HSE06 ΔSCF on r2SCAN+rVV10 geometries predicts that a Cl atom (in Cl3HMoS; bonded to Mo; one of 3 alike) of the adsorbed product of the step O-MoCl4* + H2S → O-MoCl3(SH)* + HCl (earlier: MoCl5 binds at O-H and loses Cl as HCl) on α-cristobalite SiO2(101) with 4.9 single silanols per nm² (coverage 0.61 per nm²) (remark: not checked against measurements; the product may have lower forms) has a Cl 2p3/2 XPS chemical shift referenced to the Cl atom bonded to H in the free HCl molecule of -2.48 eV.